| Formula | Symmetry | Case | Functional | Na–As nearest-neighbour bond length for charge 0 [Å] | Displacement of Na from the lattice site in charge state 0 [Å] | Na–As nearest-neighbour bond length for charge -1 [Å] | Displacement of Na from the lattice site in charge state -1 [Å] | Na–As nearest-neighbour bond length for charge -2 [Å] | Displacement of Na from the lattice site in charge state -2 [Å] |
|---|---|---|---|---|---|---|---|---|---|
| luzonite Ga₀.₇₅Al₀.₂₅As | P4̄3m | Na-on-Al substitution (Na_Al), an ordered alloy | r²SCAN | 2.71 | 0.46 | 2.65 | 0.38 | 2.60 | 0.02 |